Fe3Ir13 (Amm2), neutral vacant Ir site (site 2 of 7), cell size N_atoms = 32
functional: PBEsol
DOS near E_F (about ±0.4 eV): 1.072 states/eV per atom
electron spin polarization in an energy window around E_F: 0.77 %
max. atomic spin moment m_s: 2.260 μ_B

LaI2 (Cm)
functional: rVV10
DOS near E_F (about ±0.4 eV): 0.859 states/eV per atom